{"formula": "a-InGaZnO4 at a low density of 5.53 g/cm³", "case": "Zn atom (neighbours O at 1.93, 1.96, 1.99 and 2.11 Å; H at 1.72 Å; nearest metal Ga at 2.67 Å; 1.72 Å from the defect) at interstitial H (charge 0; as H on metal; nearest metals Zn at 1.7 Å, Zn at 1.7 Å, Ga at 3.0 Å, Zn at 3.3 Å and In at 3.4 Å)", "xc": "HSE06 on r²SCAN geometries", "remark": "a learned potential made the glass; the structure isn't a minimum in HSE06; this form is never the stable one in HSE06", "net s spin on the atom (in its PAW sphere) [electrons]": -0.011, "net p spin on the atom (in its PAW sphere) [electrons]": 0.004, "net d spin on the atom (in its PAW sphere) [electrons]": 0.071}